Calculated properties

Q: What does r²SCAN give for CsCl-type iron rhodium?
A: The theoretical density is 9.84 g/cm3, the cohesion energy is 5.29 eV/atom and the D(E_F) is 0.856 per eV per atom.

Task: estimate the GGA-PBE result for Ti5SnS4 [P-6m2] (ISPIN = 1).
Answer: cell volume per atom 15.9 Å³ per atom

Task: estimate the r2SCAN+U result for NaTlFe2O6 [P21/m].
Answer: cell volume per atom 10.6 Å³ per atom

Task: estimate the r²SCAN result for LaGdRu6C2 [Fm-3m].
Answer: max. atomic moment 7.02 μB, saturation magnetisation μ_0M_s 0.55 T, spin polarization ratio at the Fermi energy (absolute value) 2 % and energy of the lowest non-ferromagnetic order relative to the ferromagnetic state 1 meV per magnetic atom